crystal	case	functional	quadrupolar coupling constant CQ of ¹¹⁵In [MHz]	spin density integrated over the atom's Voronoi cell [electrons]
c-In2O3	chromium replacing indium (CrIn), charge +1, spin 1, on the In site with 6 O at a mean 2.19 Å, about C2 symmetry, nucleus: In with 6 O at 2.16 to 2.30 Å, 3.35 Å from the atom with the most spin, mean of 2 alike	PBEsol on HSE06 geometries	190	0.007